Computed values

harmonic transition-state theory on RPBE//rev-vdW-DF2 run on H2O* → OH* + H* on Ru(0001) with 3.1 Me-amd per nm², 1.59 nm² cell, Me-amd: N,N'-dimethylacetamidinate finished: decadic logarithm of the forward rate coefficient in s⁻¹ at 200 °C = 8.9, decadic logarithm of the forward rate coefficient in s⁻¹ at 300 °C = 9.6, decadic logarithm of the forward rate coefficient in s⁻¹ at 400 °C = 10.1, log10 of the backward rate constant in site⁻¹ s⁻¹ at 300 °C and unit coverages = 7.6
HSE06 on r2SCAN geometries run on InP [F-43m], substitutional Te on the P site at the In-core 90° Shockley partial, Burgers vector 1/6⟨112⟩, line along ⟨110⟩, glide plane (111), core structure: glide set, with the double-period reconstruction, one defect per 16.7 Å of line (remark: the same calculation in r2SCAN missed its lab check in Si; includes the potential of a charged line, which depends on the cell) finished: defect–dislocation interaction energy, attraction counted as positive, Fermi energy 0.82 eV above the valence band edge = 0.56 eV, defect–dislocation interaction energy, attraction counted as positive, Fermi energy 1.35 eV above the valence band edge = 0.56 eV
LAK on r2SCAN geometries run on non-crystalline In–Ga–Zn oxide with [In]:[Ga]:[Zn] = 2:1:3, O atom (bonded to 2 In, 1 Ga and 1 Zn; 3.10 Å from the defect) at an O vacancy (charge 0; the missing O was bonded to 1 In, 1 Ga and 1 Zn; nearest metals Ga at 1.7 Å, Zn at 1.7 Å, In at 2.2 Å, In at 3.0 Å and Zn at 3.3 Å) (remark: such values missed their lab check; a learned potential made the glass) finished: ¹⁷O quadrupolar coupling constant C_Q = -1.41 MHz
PBE0-D3(BJ)//ωB97X-D3(BJ) run on gas-phase ion-pair formation e⁻ + SnCl(NMe2)2 → SnCl(NMe2)⁻ + NMe2⁺ (rearranged) + e⁻ (remark: not checked against measurements) finished: 0 K thermochemical threshold energy = 5.71 eV
GGA-PBEsol run on rutile GeO2, diffusion of the Cl_O-v_O complex, path: the lowest for long-range travel, charge +1 (remark: not checked against measurements) finished: migration barrier = 3.65 eV, migration volume (positive if pressure raises the barrier) = 17.6 Å3, biaxial strain sensitivity of the activation energy for migration, (001) plane, tension positive = -291 meV/%, lower limit over orientations of the slope of hopping barrier versus tensile strain, uniaxial loading along [100] = -106 meV/%, largest (most positive) strain coefficient of the migration energy among orientations, under uniaxial tension along [100] = -38 meV/%
HSE run on interstitial H in non-crystalline In-Si oxide of metal ratio In:Si = 5:1, 3-site average, 2 In around the site (remark: a learned potential made the glass; not checked against measurements; in r2SCAN it would probably ionise first at some sites; a larger cell would probably lower r2SCAN's barrier at some sites) finished: lowest activation energy for one-step transfer of H from metal to oxygen forming OH, charge -1 = 1.15 eV
PBE0-D3(BJ)//ωB97X-D3(BJ) run on gas-phase dissociative ionization e⁻ + SbH(iPr)2 → Sb(iPr)2 + H⁺ + 2 e⁻ (remark: not checked against measurements) finished: 0 K thermochemical threshold energy = 16.38 eV
r²SCAN run on Ti2N [P42/mnm], anti-rutile-type structure, in tension along [001], other stresses relaxed finished: transverse strain ε⊥ orthogonal to [100] and the load under an applied tensile strain of 1% = -0.2 %, transverse strain ε⊥ orthogonal to [100] and the load under an applied tensile strain of 2.5% = -0.5 %, transverse strain ε⊥ orthogonal to [100] and the load under an applied tensile strain of 5% = -1.0 %, transverse strain ε⊥ orthogonal to [100] and the load under an applied tensile strain of 7.5% = -1.5 %, transverse strain ε⊥ orthogonal to [100] and the load under an applied tensile strain of 10% = -2.0 %, transverse strain ε⊥ orthogonal to [100] and the load under an applied tensile strain of 12.5% = -2.6 %